Simulation summary

Crystal & Space group & Case & Method & Isotropic aggregate V_S [km/s] & Debye temperature from elastic constants [K] \\
\hline
CrB-type YGe & - & - & HISS & 3.292 & 383.4 \\
PbPd6Bi & Cmmm & Cmmm order & MACE-MPA-0 (machine-learned potential) & 1.775 & 228.2 \\
FeRh4La2P3 & P-4m2, #115 & - & r²SCAN & 2.864 & 371.3 \\
Sr3As2 & Fdd2, #43 & - & r²SCAN & 1.922 & 191.9 \\